amorphous indium gallium oxide with an atomic In:Ga ratio of 1:5, Ga atom (bonded to 4 O; 2.89 Å from the defect) at interstitial H (charge -1; as a hydroxyl; nearest metals Ga at 2.5 Å, Ga at 2.5 Å, Ga at 2.6 Å, Ga at 2.6 Å and Ga at 2.9 Å) by HSE06 on r²SCAN geometries (remark: such values missed their lab check; a learned potential made the glass; metals trap two of the electrons, and in HSE06 such forms are almost never as stable as charge +1; includes a lasting rearrangement of the glass) -> quadrupole coupling C_Q of ⁷¹Ga -29.8 MHz
amorphous gallium zinc oxide with an atomic Ga:Zn ratio of 5:1, Ga atom (bonded to 5 O; 2.80 Å from the defect) at an O vacancy holding two H (charge +2; as one H on metal and a hydroxyl; the missing O was bonded to 2 Ga and 1 Zn; nearest metals Ga at 1.8 Å, Ga at 2.1 Å, Zn at 2.5 Å, Ga at 2.9 Å and Ga at 3.1 Å) by HSE06 on r²SCAN geometries (remark: such values missed their lab check; a learned potential made the glass) -> quadrupole coupling C_Q of ⁷¹Ga 23.1 MHz
amorphous gallium zinc oxide with an atomic Ga:Zn ratio of 2:1, Ga atom (bonded to 4 O; 3.97 Å from the defect) at interstitial H (charge -1; as H on metal; nearest metals Zn at 1.7 Å, Ga at 1.7 Å, Ga at 3.2 Å, Ga at 3.3 Å and Ga at 3.4 Å) by DFT (r2SCAN) (remark: such values missed their lab check; a learned potential made the glass; usually not the lowest form at this charge; includes a lasting rearrangement of the glass) -> quadrupole coupling C_Q of ⁷¹Ga 23.9 MHz, field-gradient asymmetry η 0.47
amorphous indium gallium oxide with an atomic In:Ga ratio of 1:2, Ga atom (bonded to 4 O; 2.35 Å from the defect) at an O vacancy holding two H (charge +2; as one H on metal and a hydroxyl; the missing O was bonded to 2 In and 1 Ga; nearest metals Ga at 1.9 Å, In at 2.3 Å, In at 2.4 Å, In at 3.4 Å and Ga at 3.5 Å) by LAK on r²SCAN geometries (remark: such values missed their lab check; a learned potential made the glass; includes a lasting rearrangement of the glass; the sign means little, as η is near 1) -> quadrupole coupling C_Q of ⁷¹Ga -16.6 MHz
amorphous gallium zinc oxide with an atomic Ga:Zn ratio of 1:1, Ga atom (bonded to 4 O at 1.79 to 1.93 Å), melt-quench model no. 4, without defects by LAK on r²SCAN geometries (remark: such values missed their lab check; a learned potential made the glass) -> quadrupole coupling C_Q of ⁷¹Ga -25.6 MHz
amorphous In-Ga-Zn oxide (In:Ga:Zn = 2:3:1), Ga atom (bonded to 5 O; to 4 O without the defect; 3.73 Å from the defect) at interstitial H (charge +1; as a hydroxyl; nearest metals Ga at 2.5 Å, Ga at 2.6 Å, Ga at 2.6 Å, Zn at 2.7 Å and In at 2.8 Å) by HSE06 on r²SCAN geometries (remark: such values missed their lab check; a learned potential made the glass) -> quadrupole coupling C_Q of ⁷¹Ga -21.9 MHz
amorphous Ga2O3, Ga atom (bonded to 4 O at 1.83 to 1.96 Å), defect-free, quenched sample 5 by LAK on r²SCAN geometries (remark: such values missed their lab check; a learned potential made the glass) -> quadrupole coupling C_Q of ⁷¹Ga 23.0 MHz
amorphous In-Ga-Zn-O (In:Ga:Zn = 3:2:1), Ga atom (bonded to 4 O; 3.72 Å from the defect) at interstitial H (charge -1; as a hydroxyl; nearest metals Ga at 2.3 Å, Zn at 2.6 Å, In at 2.7 Å, Ga at 2.7 Å and Ga at 3.0 Å) by DFT (r2SCAN) (remark: such values missed their lab check; a learned potential made the glass; it may ionize in a larger cell; metals trap two of the electrons, and in HSE06 such forms are almost never as stable as charge +1) -> quadrupole coupling C_Q of ⁷¹Ga 23.6 MHz, field-gradient asymmetry η 0.59
amorphous In-Ga-Zn-O (In:Ga:Zn = 1:4:1), Ga atom (bonded to 4 O; 2.84 Å from the defect) at an O vacancy (charge +2; the missing O was bonded to 2 Ga and 2 Zn; nearest metals Ga at 2.0 Å, Zn at 2.4 Å, Ga at 2.8 Å, Zn at 2.9 Å and Zn at 3.3 Å) by DFT (r2SCAN) (remark: such values missed their lab check; a learned potential made the glass) -> quadrupole coupling C_Q of ⁷¹Ga 27.6 MHz, field-gradient asymmetry η 0.32